Relaxed structures from a DFT study of interstitial H at the 1/2⟨110⟩ 60° dislocation in Pt (Fm-3m)

They can include metastable forms and reference structures, such as a clean host or a free molecule. Learned potentials proposed many of the starting structures, and made any amorphous part.

The defect in the dipole's cell (HPt630), relaxed in PBEsol with the first 417 atoms held:
631
Lattice="42.2779 0 -0.6929 1.1936 27.1104 0.6847 0 0 8.3149" pbc="T T T"
Pt 19.886 1.14 -0.294
Pt 40.86 10.074 -0.264
Pt 42.398 12.442 -0.335
Pt 14.929 1.365 -0.198
Pt 28.166 5.28 -0.194
Pt 23.306 5.441 -0.23
Pt 25.012 7.633 -0.173
Pt 39.349 7.726 -0.17
Pt 36.134 9.88 -0.16
Pt 41.211 3.319 -0.053
Pt 33.006 5.25 -0.098
Pt 37.839 5.403 -0.083
Pt 29.799 7.508 -0.136
Pt 34.577 7.553 -0.115
Pt 26.667 9.852 -0.117
Pt 39.685 1.034 0.012
Pt 23.578 12.271 -0.046
Pt 20.491 14.74 0.061
Pt 6.497 8.136 0.16
Pt 19.104 19.406 0.208
Pt 20.867 21.591 0.25
Pt 3.283 10.302 0.276
Pt 1.832 7.935 0.397
Pt 19.376 26.111 0.375
Pt 3.902 3.552 0.641
Pt 0.425 5.613 0.55
Pt 2.385 1.282 0.67
Pt 5.384 5.79 0.67
Pt 7.409 1.505 0.841
Pt 22.359 1.022 1.047
Pt 17.409 1.259 1.143
Pt 24.053 3.176 1.091
Pt 40.049 12.33 1.115
Pt 12.444 1.446 1.191
Pt 19.124 3.394 1.151
Pt 9.064 3.68 1.159
Pt 30.59 5.237 1.244
Pt 25.738 5.352 1.16
Pt 20.866 5.542 1.173
Pt 15.929 5.752 1.247
Pt 27.405 7.556 1.227
Pt 22.625 7.728 1.214
Pt 41.734 7.829 1.162
Pt 38.498 9.97 1.181
Pt 14.135 3.605 1.255
Pt 35.419 5.313 1.308
Pt 40.266 5.507 1.277
Pt 10.762 5.854 1.346
Pt 32.19 7.507 1.269
Pt 36.963 7.631 1.253
Pt 17.899 7.949 1.26
Pt 13.284 8.148 1.343
Pt 29.034 9.793 1.27
Pt 24.306 9.941 1.27
Pt 19.616 10.17 1.302
Pt 42.171 1.156 1.377
Pt 38.747 3.204 1.353
Pt 8.763 8.133 1.436
Pt 14.958 10.408 1.369
Pt 21.236 12.392 1.36
Pt 16.558 12.638 1.411
Pt 22.828 14.614 1.423
Pt 2.049 26.11 1.411
Pt 7.009 26.345 1.436
Pt 10.299 10.499 1.458
Pt 11.866 12.784 1.473
Pt 18.149 14.861 1.467
Pt 13.451 15.044 1.499
Pt 8.742 15.061 1.545
Pt 19.773 17.083 1.526
Pt 15.062 17.283 1.539
Pt 10.327 17.362 1.539
Pt 7.154 19.589 1.536
Pt 3.893 21.74 1.505
Pt 8.726 21.892 1.52
Pt 5.439 24.047 1.453
Pt 5.625 10.413 1.583
Pt 7.17 12.741 1.56
Pt 4.032 14.919 1.631
Pt 5.595 17.263 1.58
Pt 2.381 19.417 1.591
Pt 16.719 19.502 1.596
Pt 11.931 19.631 1.558
Pt 13.566 21.857 1.617
Pt 10.327 24.161 1.561
Pt 4.186 8.041 1.68
Pt 0.937 10.184 1.742
Pt 2.468 12.557 1.679
Pt 0.869 17.07 1.684
Pt 18.426 21.693 1.653
Pt 20.14 23.853 1.695
Pt 15.229 24.049 1.711
Pt 21.849 25.993 1.715
Pt 11.971 26.372 1.709
Pt 16.908 26.219 1.792
Pt 2.878 5.714 1.933
Pt 1.406 3.435 2.005
Pt 4.893 1.414 2.082
Pt 6.46 3.672 2.175
Pt 42.398 12.442 2.437
Pt 19.886 1.14 2.478
Pt 9.943 1.492 2.474
Pt 21.594 3.28 2.498
Pt 23.306 5.441 2.541
Pt 40.859 10.074 2.507
Pt 14.929 1.365 2.573
Pt 16.637 3.508 2.587
Pt 28.166 5.28 2.577
Pt 18.411 5.65 2.59
Pt 8.079 5.824 2.644
Pt 29.799 7.508 2.636
Pt 25.012 7.633 2.599
Pt 39.349 7.726 2.602
Pt 20.252 7.835 2.617
Pt 36.134 9.88 2.612
Pt 41.211 3.319 2.719
Pt 11.615 3.668 2.662
Pt 33.006 5.25 2.674
Pt 37.839 5.403 2.688
Pt 13.394 5.828 2.683
Pt 34.577 7.553 2.657
Pt 15.576 8.061 2.684
Pt 26.667 9.852 2.654
Pt 21.955 10.049 2.667
Pt 17.285 10.295 2.717
Pt 23.578 12.271 2.726
Pt 39.685 1.034 2.783
Pt 11.017 8.177 2.773
Pt 12.629 10.482 2.798
Pt 18.898 12.518 2.77
Pt 14.214 12.732 2.826
Pt 20.491 14.74 2.833
Pt 2.986 23.939 2.84
Pt 4.534 26.236 2.789
Pt 6.497 8.136 2.932
Pt 7.97 10.47 2.898
Pt 9.519 12.784 2.899
Pt 15.803 14.967 2.87
Pt 11.096 15.078 2.904
Pt 17.423 17.193 2.923
Pt 7.96 17.331 2.938
Pt 12.695 17.344 2.923
Pt 4.767 19.512 2.939
Pt 9.541 19.634 2.925
Pt 1.466 21.637 2.916
Pt 6.312 21.83 2.886
Pt 11.142 21.902 2.95
Pt 7.883 24.131 2.87
Pt 9.486 26.403 2.935
Pt 3.283 10.302 3.048
Pt 4.817 12.664 3.001
Pt 6.387 15.004 2.968
Pt 3.231 17.173 3.01
Pt 19.104 19.406 2.98
Pt 14.325 19.58 2.967
Pt 20.867 21.591 3.021
Pt 15.994 21.783 3.035
Pt 12.779 24.121 3.044
Pt 1.679 14.814 3.077
Pt 17.681 23.958 3.103
Pt 19.376 26.111 3.147
Pt 1.832 7.935 3.169
Pt 14.443 26.308 3.173
Pt 0.425 5.613 3.322
Pt 2.385 1.282 3.441
Pt 3.902 3.552 3.412
Pt 5.385 5.79 3.442
Pt 7.409 1.505 3.613
Pt 22.359 1.022 3.818
Pt 17.409 1.259 3.915
Pt 24.053 3.176 3.863
Pt 19.124 3.394 3.923
Pt 9.064 3.68 3.931
Pt 25.738 5.352 3.931
Pt 20.866 5.543 3.944
Pt 41.734 7.829 3.933
Pt 40.049 12.33 3.886
Pt 12.444 1.446 3.963
Pt 14.135 3.605 4.027
Pt 30.59 5.237 4.016
Pt 40.266 5.507 4.048
Pt 15.929 5.752 4.018
Pt 32.19 7.507 4.04
Pt 27.405 7.556 3.998
Pt 36.963 7.631 4.025
Pt 22.625 7.728 3.986
Pt 17.9 7.949 4.032
Pt 29.034 9.793 4.042
Pt 24.306 9.941 4.042
Pt 38.498 9.97 3.953
Pt 42.171 1.156 4.149
Pt 38.747 3.204 4.125
Pt 35.419 5.313 4.079
Pt 10.763 5.854 4.118
Pt 13.284 8.148 4.114
Pt 19.616 10.17 4.074
Pt 14.958 10.408 4.14
Pt 21.236 12.392 4.132
Pt 8.763 8.133 4.208
Pt 10.299 10.499 4.23
Pt 16.558 12.638 4.183
Pt 11.866 12.784 4.245
Pt 22.828 14.614 4.195
Pt 18.149 14.861 4.239
Pt 5.439 24.047 4.225
Pt 2.049 26.11 4.182
Pt 7.009 26.345 4.208
Pt 7.17 12.741 4.331
Pt 13.451 15.044 4.271
Pt 8.742 15.061 4.316
Pt 19.773 17.083 4.298
Pt 15.062 17.283 4.311
Pt 10.327 17.362 4.311
Pt 7.153 19.589 4.308
Pt 11.931 19.631 4.33
Pt 3.893 21.74 4.277
Pt 8.726 21.892 4.292
Pt 10.327 24.161 4.332
Pt 5.625 10.413 4.355
Pt 2.468 12.557 4.45
Pt 4.032 14.919 4.403
Pt 5.595 17.263 4.352
Pt 2.381 19.417 4.362
Pt 16.719 19.502 4.367
Pt 18.426 21.693 4.425
Pt 13.566 21.857 4.389
Pt 4.186 8.041 4.452
Pt 0.937 10.184 4.514
Pt 0.869 17.07 4.456
Pt 20.14 23.853 4.467
Pt 15.229 24.049 4.482
Pt 21.849 25.992 4.487
Pt 11.971 26.372 4.48
Pt 16.908 26.219 4.564
Pt 2.878 5.714 4.705
Pt 1.406 3.435 4.777
Pt 4.894 1.414 4.854
Pt 6.46 3.672 4.947
Pt 19.886 1.14 5.25
Pt 9.943 1.492 5.246
Pt 42.398 12.442 5.208
Pt 14.929 1.365 5.345
Pt 21.594 3.28 5.27
Pt 28.166 5.28 5.349
Pt 23.306 5.441 5.313
Pt 40.859 10.074 5.279
Pt 16.638 3.508 5.359
Pt 11.615 3.668 5.433
Pt 33.006 5.25 5.445
Pt 18.412 5.65 5.362
Pt 8.079 5.824 5.416
Pt 29.799 7.508 5.408
Pt 25.012 7.633 5.37
Pt 34.577 7.553 5.428
Pt 39.349 7.726 5.373
Pt 20.252 7.835 5.389
Pt 26.667 9.852 5.426
Pt 36.134 9.88 5.384
Pt 21.955 10.049 5.439
Pt 41.211 3.319 5.491
Pt 37.839 5.403 5.46
Pt 13.394 5.828 5.455
Pt 15.576 8.061 5.456
Pt 11.017 8.177 5.545
Pt 17.285 10.295 5.489
Pt 23.578 12.271 5.498
Pt 18.898 12.518 5.542
Pt 39.685 1.034 5.555
Pt 12.629 10.482 5.569
Pt 14.214 12.732 5.597
Pt 20.491 14.74 5.604
Pt 15.803 14.967 5.641
Pt 2.986 23.939 5.612
Pt 7.883 24.131 5.642
Pt 4.534 26.236 5.56
Pt 6.497 8.136 5.703
Pt 7.97 10.47 5.67
Pt 9.519 12.784 5.67
Pt 6.387 15.004 5.739
Pt 11.096 15.078 5.675
Pt 17.423 17.193 5.695
Pt 7.96 17.331 5.71
Pt 12.695 17.344 5.695
Pt 4.767 19.512 5.711
Pt 9.541 19.634 5.697
Pt 14.325 19.58 5.739
Pt 1.465 21.637 5.688
Pt 6.312 21.83 5.658
Pt 11.142 21.902 5.722
Pt 9.486 26.403 5.706
Pt 3.283 10.302 5.819
Pt 4.817 12.664 5.772
Pt 1.679 14.814 5.848
Pt 3.231 17.173 5.782
Pt 19.104 19.406 5.751
Pt 20.867 21.591 5.793
Pt 15.994 21.783 5.807
Pt 12.779 24.121 5.815
Pt 1.832 7.935 5.94
Pt 17.68 23.958 5.875
Pt 19.376 26.111 5.919
Pt 14.443 26.308 5.944
Pt 0.425 5.613 6.093
Pt 2.385 1.282 6.213
Pt 3.902 3.552 6.184
Pt 5.385 5.79 6.213
Pt 7.409 1.505 6.384
Pt 22.359 1.022 6.59
Pt 24.053 3.176 6.634
Pt 17.409 1.259 6.687
Pt 12.444 1.446 6.735
Pt 19.124 3.394 6.695
Pt 9.064 3.68 6.702
Pt 25.738 5.352 6.703
Pt 20.866 5.543 6.716
Pt 41.734 7.829 6.705
Pt 38.498 9.97 6.725
Pt 40.049 12.33 6.658
Pt 14.135 3.605 6.798
Pt 30.59 5.237 6.788
Pt 40.266 5.507 6.82
Pt 15.929 5.752 6.79
Pt 32.19 7.507 6.812
Pt 27.405 7.556 6.77
Pt 36.963 7.631 6.797
Pt 22.625 7.728 6.758
Pt 17.9 7.949 6.803
Pt 29.034 9.793 6.814
Pt 24.306 9.941 6.814
Pt 19.616 10.17 6.846
Pt 42.171 1.156 6.921
Pt 38.747 3.204 6.897
Pt 35.419 5.313 6.851
Pt 10.762 5.854 6.889
Pt 13.284 8.148 6.886
Pt 14.958 10.408 6.912
Pt 21.236 12.392 6.904
Pt 8.763 8.133 6.98
Pt 10.299 10.499 7.002
Pt 16.558 12.638 6.954
Pt 11.866 12.784 7.017
Pt 22.828 14.614 6.966
Pt 18.149 14.861 7.011
Pt 13.451 15.044 7.042
Pt 3.893 21.74 7.048
Pt 5.439 24.047 6.996
Pt 2.049 26.11 6.954
Pt 7.009 26.345 6.979
Pt 5.625 10.413 7.126
Pt 7.17 12.741 7.103
Pt 8.742 15.061 7.088
Pt 19.773 17.083 7.07
Pt 5.595 17.263 7.123
Pt 15.062 17.283 7.083
Pt 10.327 17.362 7.083
Pt 2.381 19.417 7.134
Pt 16.719 19.502 7.139
Pt 7.153 19.589 7.08
Pt 11.931 19.631 7.101
Pt 8.726 21.892 7.063
Pt 10.327 24.161 7.104
Pt 4.186 8.041 7.224
Pt 2.468 12.557 7.222
Pt 4.032 14.919 7.174
Pt 0.869 17.07 7.227
Pt 18.426 21.693 7.196
Pt 13.566 21.857 7.16
Pt 20.14 23.853 7.239
Pt 0.937 10.184 7.286
Pt 15.229 24.049 7.254
Pt 21.849 25.992 7.259
Pt 16.908 26.219 7.336
Pt 11.971 26.372 7.252
Pt 1.406 3.435 7.549
Pt 2.878 5.714 7.477
Pt 4.893 1.414 7.625
Pt 6.46 3.672 7.718
Pt 9.943 1.492 8.018
Pt 21.594 3.28 8.042
Pt 16.637 3.508 8.131
Pt 18.411 5.65 8.134
Pt 11.615 3.668 8.205
Pt 8.079 5.824 8.187
Pt 13.393 5.828 8.227
Pt 20.252 7.835 8.16
Pt 15.576 8.061 8.227
Pt 21.955 10.049 8.211
Pt 11.017 8.177 8.317
Pt 17.285 10.295 8.261
Pt 12.629 10.482 8.341
Pt 18.898 12.518 8.314
Pt 4.533 26.236 8.332
Pt 7.97 10.47 8.442
Pt 14.214 12.732 8.369
Pt 9.519 12.784 8.442
Pt 15.803 14.967 8.413
Pt 11.096 15.078 8.447
Pt 6.312 21.83 8.429
Pt 2.986 23.939 8.384
Pt 7.883 24.131 8.414
Pt 4.817 12.664 8.544
Pt 6.387 15.004 8.511
Pt 17.423 17.193 8.467
Pt 7.96 17.331 8.482
Pt 12.695 17.344 8.467
Pt 4.767 19.512 8.483
Pt 9.541 19.634 8.468
Pt 14.325 19.58 8.511
Pt 1.465 21.637 8.46
Pt 11.142 21.902 8.493
Pt 9.485 26.403 8.478
Pt 1.679 14.814 8.62
Pt 3.231 17.173 8.554
Pt 15.994 21.783 8.578
Pt 17.68 23.958 8.647
Pt 12.779 24.121 8.587
Pt 14.443 26.308 8.716
Pt 24.829 0.917 -0.367
Pt 26.509 3.083 -0.271
Pt 39.261 14.59 -0.264
Pt 29.775 0.733 -0.202
Pt 37.698 12.226 -0.214
Pt 31.4 2.975 -0.113
Pt 31.401 9.774 -0.118
Pt 28.274 12.09 -0.078
Pt 32.986 12.069 -0.126
Pt 29.856 14.345 -0.058
Pt 34.563 14.385 -0.146
Pt 31.419 16.61 -0.051
Pt 34.716 0.811 -0.007
Pt 36.288 3.102 -0.032
Pt 25.167 14.496 0.008
Pt 26.764 16.729 0.045
Pt 22.11 16.96 0.116
Pt 28.429 18.993 0.065
Pt 30.711 21.275 0.097
Pt 23.815 19.18 0.154
Pt 25.756 21.382 0.163
Pt 22.609 23.742 0.267
Pt 29.295 25.678 0.272
Pt 32.701 23.373 0.499
Pt 34.328 25.639 0.652
Pt 39.362 25.877 0.743
Pt 36.4 21.356 0.817
Pt 37.857 23.615 0.78
Pt 42.801 23.824 0.779
Pt 41.308 21.53 0.862
Pt 39.893 19.209 1.009
Pt 27.298 0.82 1.055
Pt 41.608 14.703 1.059
Pt 38.441 16.848 1.131
Pt 28.96 3.003 1.19
Pt 35.343 12.134 1.223
Pt 36.913 14.481 1.184
Pt 35.205 19.011 1.218
Pt 32.244 0.734 1.31
Pt 33.841 3.016 1.329
Pt 33.769 9.806 1.254
Pt 30.629 12.056 1.288
Pt 25.924 12.167 1.324
Pt 32.208 14.337 1.289
Pt 33.761 16.637 1.278
Pt 37.205 0.924 1.399
Pt 27.511 14.403 1.363
Pt 29.09 16.651 1.385
Pt 30.688 18.945 1.408
Pt 24.439 16.837 1.47
Pt 26.136 19.074 1.498
Pt 28.249 21.307 1.517
Pt 21.47 19.296 1.574
Pt 23.309 21.484 1.6
Pt 30.104 23.456 1.584
Pt 25.09 23.631 1.597
Pt 26.806 25.773 1.618
Pt 31.817 25.595 1.861
Pt 33.857 21.32 1.996
Pt 35.343 23.523 2.09
Pt 36.863 25.765 2.113
Pt 41.845 25.99 2.121
Pt 40.333 23.713 2.178
Pt 42.272 19.313 2.33
Pt 38.86 21.433 2.258
Pt 24.828 0.92 2.404
Pt 40.79 16.96 2.441
Pt 26.508 3.086 2.5
Pt 39.261 14.591 2.508
Pt 37.531 19.108 2.484
Pt 29.777 0.736 2.569
Pt 32.986 12.07 2.646
Pt 37.699 12.225 2.557
Pt 34.563 14.387 2.627
Pt 36.101 16.737 2.592
Pt 31.402 2.976 2.658
Pt 36.291 3.104 2.739
Pt 31.401 9.775 2.654
Pt 28.275 12.092 2.693
Pt 29.858 14.349 2.715
Pt 31.422 16.623 2.724
Pt 32.927 18.956 2.707
Pt 34.723 0.816 2.764
Pt 25.168 14.495 2.78
Pt 26.763 16.727 2.816
Pt 28.424 18.991 2.839
Pt 31.102 21.286 2.843
Pt 22.109 16.961 2.888
Pt 23.818 19.182 2.926
Pt 25.786 21.387 2.943
Pt 27.592 23.539 2.936
Pt 22.609 23.742 3.039
Pt 29.302 25.681 3.046
Pt 24.327 25.879 3.044
Pt 32.752 23.426 3.271
Pt 34.343 25.655 3.426
Pt 39.359 25.875 3.515
Pt 36.381 21.356 3.59
Pt 41.31 21.53 3.632
Pt 37.851 23.611 3.554
Pt 42.802 23.824 3.55
Pt 27.298 0.828 3.825
Pt 41.607 14.703 3.831
Pt 39.894 19.207 3.778
Pt 38.441 16.847 3.902
Pt 28.961 3.005 3.961
Pt 33.769 9.807 4.026
Pt 35.344 12.132 3.994
Pt 36.914 14.481 3.954
Pt 33.762 16.643 4.043
Pt 35.201 19.012 3.987
Pt 32.249 0.74 4.083
Pt 33.843 3.018 4.101
Pt 30.629 12.058 4.059
Pt 25.924 12.166 4.095
Pt 32.208 14.34 4.059
Pt 27.512 14.403 4.135
Pt 37.204 0.922 4.171
Pt 29.091 16.657 4.157
Pt 24.437 16.836 4.241
Pt 30.683 18.972 4.169
Pt 26.136 19.075 4.269
Pt 21.471 19.298 4.345
Pt 28.363 21.319 4.265
Pt 30.148 23.459 4.332
Pt 23.317 21.486 4.369
Pt 25.096 23.635 4.368
Pt 26.809 25.779 4.39
Pt 31.825 25.607 4.636
Pt 33.797 21.308 4.749
Pt 35.327 23.507 4.867
Pt 40.336 23.715 4.948
Pt 36.858 25.759 4.885
Pt 41.846 25.99 4.892
Pt 38.871 21.432 5.023
Pt 42.272 19.314 5.102
Pt 24.829 0.919 5.177
Pt 40.789 16.96 5.213
Pt 37.536 19.103 5.249
Pt 29.779 0.737 5.343
Pt 26.51 3.085 5.273
Pt 37.699 12.225 5.329
Pt 39.261 14.59 5.28
Pt 31.402 2.977 5.43
Pt 31.401 9.775 5.425
Pt 32.986 12.069 5.417
Pt 34.564 14.383 5.395
Pt 36.102 16.731 5.361
Pt 34.722 0.814 5.536
Pt 36.29 3.103 5.511
Pt 28.275 12.092 5.465
Pt 29.858 14.349 5.485
Pt 31.42 16.624 5.493
Pt 32.93 18.939 5.478
Pt 25.168 14.495 5.551
Pt 26.763 16.727 5.587
Pt 28.423 18.99 5.605
Pt 31.013 21.287 5.609
Pt 22.109 16.961 5.66
Pt 23.817 19.182 5.697
Pt 25.784 21.387 5.702
Pt 27.601 23.54 5.695
Pt 22.61 23.742 5.81
Pt 29.301 25.691 5.809
Pt 24.327 25.88 5.816
Pt 32.731 23.406 6.056
Pt 34.338 25.648 6.198
Pt 36.418 21.351 6.347
Pt 37.861 23.615 6.322
Pt 42.802 23.825 6.322
Pt 39.361 25.878 6.286
Pt 41.31 21.53 6.405
Pt 27.3 0.821 6.599
Pt 41.607 14.703 6.602
Pt 39.893 19.208 6.551
Pt 28.96 3.004 6.733
Pt 36.913 14.48 6.727
Pt 38.44 16.847 6.675
Pt 35.219 18.996 6.747
Pt 33.769 9.806 6.798
Pt 30.629 12.055 6.831
Pt 35.344 12.133 6.766
Pt 32.208 14.337 6.829
Pt 33.765 16.629 6.81
Pt 32.245 0.734 6.855
Pt 37.206 0.926 6.943
Pt 33.841 3.016 6.873
Pt 25.924 12.166 6.867
Pt 27.51 14.401 6.906
Pt 29.089 16.651 6.93
Pt 30.688 18.954 6.933
Pt 24.438 16.837 7.013
Pt 26.136 19.073 7.04
Pt 28.255 21.306 7.021
Pt 21.469 19.295 7.116
Pt 23.306 21.484 7.139
Pt 30.117 23.473 7.091
Pt 25.092 23.632 7.137
Pt 26.808 25.774 7.161
Pt 31.822 25.596 7.411
Pt 33.93 21.305 7.528
Pt 35.353 23.526 7.633
Pt 40.336 23.715 7.721
Pt 36.866 25.768 7.656
Pt 41.846 25.99 7.664
Pt 38.866 21.432 7.801
Pt 42.272 19.314 7.874
Pt 40.789 16.96 7.985
Pt 37.533 19.104 8.027
Pt 36.099 16.733 8.137
H 32.366 20.739 8.125
Pt 32.942 18.901 8.24
Pt 27.585 23.531 8.471
Pt 24.325 25.879 8.587

The defect in the perfect supercell (HPt243), relaxed in PBEsol with the first 30 atoms held:
244
Lattice="21.6026 0 1.3858 12.0015 20.3671 1.3858 0 0 8.3149" pbc="T T T"
Pt 5.601 4.526 1.386
Pt 6.401 2.263 2.772
Pt 3.2 4.526 2.772
Pt 8.001 4.526 2.772
Pt 24.003 6.789 2.772
Pt 16.002 9.052 2.772
Pt 20.803 9.052 2.772
Pt 17.602 11.315 2.772
Pt 5.601 4.526 4.157
Pt 21.603 6.789 4.157
Pt 18.402 9.052 4.157
Pt 6.401 2.263 5.543
Pt 3.2 4.526 5.543
Pt 8.001 4.526 5.543
Pt 24.003 6.789 5.543
Pt 16.002 9.052 5.543
Pt 20.803 9.052 5.543
Pt 17.602 11.315 5.543
Pt 5.601 4.526 6.929
Pt 21.603 6.789 6.929
Pt 18.402 9.052 6.929
Pt 6.401 2.263 8.315
Pt 3.2 4.526 8.315
Pt 8.001 4.526 8.315
Pt 24.003 6.789 8.315
Pt 16.002 9.052 8.315
Pt 20.803 9.052 8.315
Pt 17.602 11.315 8.315
Pt 21.603 6.789 9.701
Pt 18.402 9.052 9.701
Pt 0.006 0.004 0.001
Pt 2.404 0.002 1.387
Pt 7.201 0.001 1.386
Pt 11.999 0.002 1.387
Pt 16.803 0.015 1.388
Pt 4.002 2.264 1.386
Pt 8.801 2.263 1.386
Pt 13.6 2.268 1.387
Pt 18.404 2.269 1.386
Pt 10.401 4.526 1.386
Pt 15.202 4.53 1.386
Pt 7.201 6.787 1.386
Pt 12.002 6.789 1.386
Pt 16.803 6.791 1.386
Pt 8.802 9.048 1.386
Pt 13.602 9.052 1.386
Pt 10.403 11.31 1.387
Pt 15.203 11.315 1.387
Pt 12.004 13.576 1.387
Pt 13.606 15.841 1.387
H 28.672 17.065 2.544
Pt 0.003 0.001 2.772
Pt 4.802 0.001 2.772
Pt 9.6 0.001 2.772
Pt 14.396 0.013 2.778
Pt 19.207 0.006 2.772
Pt 1.601 2.264 2.772
Pt 11.2 2.264 2.772
Pt 16.001 2.27 2.773
Pt 20.804 2.265 2.772
Pt 12.801 4.529 2.772
Pt 17.603 4.529 2.772
Pt 22.403 4.527 2.772
Pt 4.8 6.788 2.772
Pt 9.602 6.787 2.772
Pt 14.402 6.791 2.772
Pt 19.203 6.79 2.772
Pt 6.401 9.048 2.772
Pt 11.202 9.05 2.772
Pt 25.602 9.049 2.772
Pt 8.002 11.307 2.773
Pt 12.803 11.314 2.772
Pt 22.401 11.313 2.772
Pt 27.202 11.308 2.772
Pt 9.606 13.568 2.777
Pt 14.403 13.577 2.772
Pt 19.201 13.577 2.772
Pt 23.998 13.574 2.772
Pt 28.805 13.562 2.774
Pt 11.213 15.84 2.777
Pt 16.004 15.841 2.772
Pt 20.799 15.839 2.772
Pt 25.59 15.835 2.773
Pt 30.436 15.818 2.781
Pt 12.809 18.106 2.773
Pt 17.603 18.105 2.772
Pt 22.398 18.104 2.772
Pt 27.162 18.133 2.783
Pt 32.019 18.108 2.774
Pt 2.403 0.002 4.158
Pt 7.201 0 4.158
Pt 11.996 0.003 4.159
Pt 16.799 0.007 4.159
Pt 4.001 2.264 4.157
Pt 8.8 2.264 4.158
Pt 13.599 2.269 4.159
Pt 18.402 2.265 4.158
Pt 10.401 4.526 4.158
Pt 15.202 4.53 4.158
Pt 20.003 4.527 4.158
Pt 7.201 6.787 4.158
Pt 12.002 6.789 4.158
Pt 16.803 6.79 4.158
Pt 8.802 9.048 4.158
Pt 13.602 9.052 4.158
Pt 23.203 9.051 4.158
Pt 10.404 11.31 4.158
Pt 15.203 11.315 4.158
Pt 20.002 11.314 4.158
Pt 24.802 11.313 4.158
Pt 12.006 13.575 4.16
Pt 16.802 13.578 4.158
Pt 21.6 13.576 4.158
Pt 26.399 13.571 4.157
Pt 13.607 15.84 4.159
Pt 18.402 15.84 4.158
Pt 23.196 15.839 4.159
Pt 27.996 15.819 4.184
Pt 15.206 18.105 4.158
Pt 20 18.104 4.158
Pt 24.789 18.105 4.164
Pt 29.621 18.118 4.183
Pt 0.004 0.002 5.543
Pt 4.802 0.001 5.544
Pt 9.599 0.001 5.544
Pt 14.396 0.007 5.544
Pt 19.203 0 5.544
Pt 1.602 2.264 5.543
Pt 11.199 2.265 5.544
Pt 16 2.269 5.543
Pt 20.803 2.264 5.543
Pt 12.801 4.528 5.544
Pt 17.603 4.529 5.543
Pt 22.403 4.527 5.543
Pt 4.8 6.788 5.543
Pt 9.602 6.787 5.544
Pt 14.402 6.791 5.544
Pt 19.203 6.79 5.543
Pt 6.4 9.049 5.543
Pt 11.202 9.05 5.544
Pt 25.603 9.051 5.544
Pt 8.003 11.307 5.543
Pt 12.804 11.313 5.544
Pt 22.402 11.314 5.544
Pt 27.203 11.311 5.544
Pt 9.607 13.571 5.545
Pt 14.404 13.577 5.544
Pt 19.201 13.577 5.544
Pt 24.001 13.577 5.544
Pt 28.808 13.568 5.546
Pt 11.21 15.838 5.545
Pt 16.004 15.841 5.544
Pt 20.799 15.84 5.544
Pt 25.596 15.842 5.545
Pt 12.809 18.105 5.543
Pt 17.603 18.104 5.544
Pt 22.396 18.105 5.545
Pt 32.014 18.103 5.546
Pt 30.413 15.835 5.551
Pt 27.197 18.109 5.551
Pt 2.404 0.002 6.929
Pt 7.201 0.001 6.93
Pt 11.998 0.003 6.93
Pt 16.798 0.011 6.926
Pt 4.002 2.264 6.929
Pt 8.8 2.264 6.93
Pt 13.6 2.269 6.929
Pt 18.403 2.267 6.929
Pt 10.401 4.526 6.93
Pt 15.202 4.53 6.929
Pt 20.003 4.528 6.929
Pt 7.201 6.787 6.929
Pt 12.002 6.789 6.93
Pt 16.803 6.791 6.929
Pt 8.802 9.048 6.929
Pt 13.602 9.052 6.93
Pt 23.203 9.052 6.929
Pt 10.403 11.31 6.93
Pt 15.203 11.314 6.93
Pt 20.002 11.314 6.929
Pt 24.803 11.314 6.929
Pt 12.005 13.575 6.931
Pt 16.802 13.578 6.93
Pt 21.601 13.576 6.929
Pt 26.403 13.577 6.929
Pt 13.607 15.841 6.93
Pt 18.401 15.84 6.93
Pt 23.197 15.841 6.929
Pt 28.005 15.84 6.929
Pt 15.205 18.105 6.929
Pt 20 18.104 6.93
Pt 24.795 18.107 6.93
Pt 29.604 18.104 6.929
Pt 4.802 0.001 8.315
Pt 9.6 0 8.316
Pt 14.397 0.012 8.312
Pt 19.211 0.011 8.315
Pt 1.602 2.265 8.315
Pt 11.2 2.264 8.316
Pt 16.002 2.271 8.315
Pt 20.806 2.268 8.315
Pt 12.801 4.528 8.316
Pt 17.603 4.53 8.315
Pt 22.404 4.527 8.315
Pt 4.8 6.787 8.315
Pt 9.602 6.787 8.315
Pt 14.402 6.791 8.315
Pt 19.203 6.791 8.315
Pt 6.401 9.048 8.315
Pt 11.202 9.05 8.315
Pt 25.603 9.05 8.315
Pt 8.002 11.307 8.315
Pt 12.803 11.314 8.316
Pt 22.402 11.314 8.315
Pt 27.203 11.31 8.315
Pt 9.605 13.569 8.314
Pt 14.403 13.577 8.316
Pt 19.201 13.577 8.315
Pt 24 13.576 8.314
Pt 28.808 13.564 8.312
Pt 11.211 15.841 8.314
Pt 16.004 15.841 8.316
Pt 20.799 15.84 8.315
Pt 25.592 15.841 8.312
Pt 30.413 15.834 8.312
Pt 12.809 18.106 8.315
Pt 17.603 18.104 8.315
Pt 22.397 18.104 8.315
Pt 27.194 18.111 8.309
Pt 32.018 18.104 8.312
Pt 20.003 4.529 9.701
Pt 23.202 9.051 9.701
Pt 20.001 11.314 9.701
Pt 24.8 11.31 9.701
Pt 16.802 13.578 9.701
Pt 21.6 13.576 9.701
Pt 26.396 13.566 9.701
Pt 18.401 15.84 9.701
Pt 23.196 15.838 9.701
Pt 27.987 15.804 9.677
Pt 15.206 18.105 9.701
Pt 20.001 18.104 9.701
Pt 24.791 18.105 9.698
Pt 29.633 18.133 9.675
